First-principles data

* RbK3ZnP2 (space group R3m): PBEsol v_L (polycrystal) 3.548 km/s, transverse elastic wave velocity in the polycrystal 1.885 km/s, elastic Debye temperature θ_D 192.9 K
* Zn3BeSe4 (space group P-43m, no. 215): PBEsol v_L (polycrystal) 4.665 km/s, transverse elastic wave velocity in the polycrystal 2.533 km/s, elastic Debye temperature θ_D 305.6 K
* L12 AlNi3: PET-OMat-S (machine-learned potential) v_L (polycrystal) 6.296 km/s, transverse elastic wave velocity in the polycrystal 3.344 km/s, elastic Debye temperature θ_D 496.8 K [measured: Debye temperature = 467 K (Cu3Au type, calorimetric, from fit at 10 to 15 K)]
* Ga3Al3PAs2Sb3 (space group Cm, no. 8): MACE-MPA-0 (machine-learned potential) v_L (polycrystal) 4.656 km/s, transverse elastic wave velocity in the polycrystal 2.556 km/s, elastic Debye temperature θ_D 286.2 K
* Ti12Cu3Ni (space group I4/mmm): PBEsol v_L (polycrystal) 6.017 km/s, transverse elastic wave velocity in the polycrystal 3.094 km/s, elastic Debye temperature θ_D 417.3 K
* Co2Pt2Ni3 (space group C2/m): r²SCAN v_L (polycrystal) 5.101 km/s, transverse elastic wave velocity in the polycrystal 2.651 km/s, elastic Debye temperature θ_D 384.2 K
* Si5Ge3SnC (space group Cm): PET-OMAD-S (machine-learned potential) v_L (polycrystal) 5.988 km/s, transverse elastic wave velocity in the polycrystal 3.380 km/s, elastic Debye temperature θ_D 414.9 K
* CrPdAs (space group Pnma): PBEsol v_L (polycrystal) 4.963 km/s, transverse elastic wave velocity in the polycrystal 2.322 km/s, elastic Debye temperature θ_D 316.9 K
* Ni4TaZrSi4 (space group Cmmm, no. 65): PBEsol v_L (polycrystal) 6.314 km/s, transverse elastic wave velocity in the polycrystal 3.300 km/s, elastic Debye temperature θ_D 467.8 K
* CoRh2Ru (space group R-3m, no. 166): PBEsol v_L (polycrystal) 6.548 km/s, transverse elastic wave velocity in the polycrystal 3.770 km/s, elastic Debye temperature θ_D 532.3 K
* Ga2InAl5P2As6 (space group Cm, no. 8): PET-MAD-S 1.6+D3(BJ) (machine-learned potential) v_L (polycrystal) 5.468 km/s, transverse elastic wave velocity in the polycrystal 3.092 km/s, elastic Debye temperature θ_D 362.2 K
* GaAlP2Te4Se4 (space group P1, no. 1): PBEsol v_L (polycrystal) 2.796 km/s, transverse elastic wave velocity in the polycrystal 1.603 km/s, elastic Debye temperature θ_D 174.1 K
* In4Na4AsP3 (space group P1, no. 1): PBEsol v_L (polycrystal) 3.675 km/s, transverse elastic wave velocity in the polycrystal 1.951 km/s, elastic Debye temperature θ_D 221.4 K
* RhLiK2F6 (space group Fm-3m, no. 225): PBEsol v_L (polycrystal) 4.744 km/s, transverse elastic wave velocity in the polycrystal 2.570 km/s, elastic Debye temperature θ_D 364.1 K
* AlIrRuZr (space group F-43m, no. 216): PET-OMat-S+D3(BJ) (machine-learned potential) v_L (polycrystal) 5.720 km/s, transverse elastic wave velocity in the polycrystal 3.161 km/s, elastic Debye temperature θ_D 422.8 K
* Al4In4P6SbAs (space group Cm, no. 8): PET-MAD-S 1.6 (machine-learned potential) v_L (polycrystal) 5.198 km/s, transverse elastic wave velocity in the polycrystal 2.845 km/s, elastic Debye temperature θ_D 326.1 K
* La2InGa (space group Fm-3m): PET-OMat-S (machine-learned potential) v_L (polycrystal) 3.342 km/s, transverse elastic wave velocity in the polycrystal 1.687 km/s, elastic Debye temperature θ_D 182.9 K
* Ni4Fe2AlMgC2 (space group I4/mmm, no. 139): PBEsol v_L (polycrystal) 7.396 km/s, transverse elastic wave velocity in the polycrystal 4.044 km/s, elastic Debye temperature θ_D 615.4 K
* Al5AsP3Sb (space group Cm, no. 8): MACE-MPA-0 (machine-learned potential) v_L (polycrystal) 6.620 km/s, transverse elastic wave velocity in the polycrystal 3.550 km/s, elastic Debye temperature θ_D 416.9 K
* Cu5Pt4Co (space group P-1, no. 2): PBEsol v_L (polycrystal) 4.574 km/s, transverse elastic wave velocity in the polycrystal 2.170 km/s, elastic Debye temperature θ_D 310.1 K
* rock-salt SrPo: PET-MAD-S 1.6 (machine-learned potential) v_L (polycrystal) 3.113 km/s, transverse elastic wave velocity in the polycrystal 1.800 km/s, elastic Debye temperature θ_D 174.5 K
* Zr3HfBe8 (space group Fmmm, no. 69): PBEsol v_L (polycrystal) 6.846 km/s, transverse elastic wave velocity in the polycrystal 4.241 km/s, elastic Debye temperature θ_D 589.1 K
* PdCoFeMn (space group P4mm, no. 99): r²SCAN (remark: doubtful: it relaxed to a cell whose proportions differ from the given one's by over 8%) v_L (polycrystal) 5.341 km/s, transverse elastic wave velocity in the polycrystal 2.903 km/s, elastic Debye temperature θ_D 408.4 K
* Ni2Cu2RhTa (space group Imm2, no. 44): HSE06 v_L (polycrystal) 5.366 km/s, transverse elastic wave velocity in the polycrystal 2.750 km/s, elastic Debye temperature θ_D 397.6 K